DFT results

formula	space group	case	functional	remark	isotropic ⁶⁹Ga hyperfine coupling a [MHz]	axial ⁶⁹Ga hyperfine coupling b (A∥ = a + 2b) [MHz]
wurtzite GaN	P63mc	Mg on Ga's site next to a vacancy of Ga, charge -1, spin 3/2, about C1 symmetry, nucleus: Ga with 4 N at 1.93 to 1.95 Å, 3.85 Å from the atom with the most spin	HSE06 hybrid DFT	the isotropic part lacks core polarization	-33.0	-0.41